Simulation summary

Rb3PuO4(OH)2·3H2O (C2/c, no. 15) by r²SCAN+U => saturation magnetization 0.045 T
NaMn(CO3)(PO4) (P21, no. 4) by r²SCAN+U => formation energy from the elements -2.02 eV atom⁻¹
Ba3AgAu3 (Imm2, no. 44) by r2SCAN => absorptive part of the interband relative permittivity at 3 eV 5.1, absorptive part of the interband relative permittivity at 5 eV 4.6
HgNiGe2O6 (C2/c, no. 15) by r²SCAN+U => 5d-projected electron count per Hg site in the occupied bands 9.9, occupied Hg 5d band center relative to the valence band maximum -4.84 eV, 3d-projected electron count per Ni site in the occupied bands 8.2, occupied Ni 3d band center relative to the valence band maximum -2.30 eV, 4s-projected electron count per Ge site in the occupied bands 0.5, occupied Ge 4s band center relative to the valence band maximum -7.73 eV
ScZr2Sn (P4/mmm, no. 123) by r2SCAN => absorptive part of the interband relative permittivity at 0.5 eV 80, absorptive part of the interband relative permittivity at 0.75 eV 63, absorptive part of the interband relative permittivity at 1 eV 49, absorptive part of the interband relative permittivity at 1.25 eV 32, absorptive part of the interband relative permittivity at 1.5 eV 20, absorptive part of the interband relative permittivity at 2 eV 13
Cr4Mn (I4/m, no. 87) by r2SCAN => average Bader charge of Cr 0.03 e, average Bader charge of Mn -0.12 e
ordered Hf0.5Zr0.5In (P4/mmm, no. 123) by r2SCAN => theoretical band gap Eg 0.00 eV
Sr7SnN6 (Pbcn, no. 60) by r2SCAN => average Bader charge of Sr 1.39 e, average Bader charge of Sn 1.66 e, average Bader charge of N -1.90 e